| compound | case | theory | remark | log10 of the rate constant from the adsorbed state in s⁻¹ at 250 °C |
|---|---|---|---|---|
| a-SiO2 (4.1 OH/nm²) | reaction O-[C5H13O2Si]* + Ru(EtCp)(dmpd) → O-Ru(EtCp)* + [C5H13O2Si]dmpd (Ru(EtCp)(dmpd) = (2,4-dimethylpentadienyl)(ethylcyclopentadienyl)ruthenium) at a full inhibitor layer of trimethoxy(propyl)silane (bound by Si(nPr)(OMe)3 + H* → SiC5H13O2* + CH4O; 2.8 per nm²), less one molecule per cell,, cell footprint 1.45 nm², gas pressure set to 10 Pa | transition-state theory on HSE06-D3(BJ)//r²SCAN+rVV10 | not checked against measurements; a higher saddle may lie on the way; from a constrained structure, not a true saddle; one patch of a glass that a learned potential made; the slab has a lower form; with estimated vibrations | -16.8 |